GGA-PBEsol predicts that PbSn₄Si₃ in R3m, rhombohedral has a cell volume per atom of 30 Å3/atom.

HSE gives Ag5Sn in R32 (+3.6% biaxial strain in the (10-10) plane) a cell volume per atom of 19 Å3/atom.

GGA-PBEsol predicts that Al₂TaTi₃C₂ in P3m1, trigonal has a cell volume per atom of 14 Å3/atom.

PET-OMat-S (machine-learned potential) predicts that MgPtNiZn in I-4m2 has a cell volume per atom of 14 Å3/atom.

vdW-DF gives Nb5Ag in Cmmm a cell volume per atom of 19 Å3/atom.

PET-OMAD-S (machine-learned potential) gives In₇P₄As₃ in R3m, rhombohedral a cell volume per atom of 27 Å3/atom.

DFT-LDA predicts that GaSnSe3 in P-31m has a cell volume per atom of 25 Å3/atom.

GGA-PBEsol predicts that ZrHfNiSi3 in Amm2 has a cell volume per atom of 16 Å3/atom.